compound, case, theory, remark, "EB(I 3d5/2) (EF = 0, calibrated to one experimental line) [eV]"
Ru(0001)-(2×2) with 0.25 ML of O in hcp sites, "I atom (bonded to Si, and to Ru of the surface; one of 3 alike) of intact adsorbed SiI4, adsorbed at an areal density of 0.99/nm²", RPBE ΔSCF on r²SCAN+rVV10 geometries, "its lab check passed, but had no case like this; at best metastable, as a reacted form is lower", 619.73